r²SCAN+U predicts that a (011)-oriented surface of monoclinic Na₂CoGeO₄ (Pc, No. 7) (top layer half a layer of Na, then O, from the bulk band edges) has an electron affinity of 3.09 eV.